First-principles data

Calculations on gaseous IrOF3 (name: trifluorooxoiridium) with CCSD(T)//ωB97X-D3(BJ) (remark: not checked against measurements) yield a first adiabatic ionization energy of 11.52 eV and a vertical electron affinity of 3.25 eV.
Calculations on the (CH3)3CN adlayer on the Si-terminated (10-11) surface of hexagonal MoSi2 (supercell area of 1.78 nm²) with RPBE//rev-vdW-DF2 (remark: not checked against measurements; the surface itself rearranges) yield a mean energy of formation per adspecies at a surface density of 5.6 nm⁻², relative to CH4(g), NH3(g) and H2(g) of 6.32 eV.